reaction MoCp(CO)2(NO)* → MoCp(CO)2* + NO* on Mo(110) precovered with 1.1 (Cp) per nm², supercell area of 1.75 nm² by harmonic transition-state theory on optB88-vdW//rev-vdW-DF2 (remark: the same calculation in rev-vdW-DF2 missed its lab check on clean surfaces' barriers; only an estimate, as no saddle converged; may be too fast, as any rise to the separated fragments isn't counted) -> log10(s_r) at 300 °C, with s_r the reactive sticking coefficient without blocking by the layer 0.0
NH3* → NH2* + H* on acac-precovered Ru(0001) (1.9 acac/nm²), 1.59 nm² cell, acac: acetylacetonate by harmonic transition-state theory on optB88-vdW//rev-vdW-DF2 (remark: the same calculation in rev-vdW-DF2 missed its lab check on clean surfaces' barriers; the barrier may be too high, as the path starts above the reactants' lowest state; any barrier to entering the layer is left out) -> log10(s_r) at 300 °C, with s_r the reactive sticking coefficient without blocking by the layer -3.2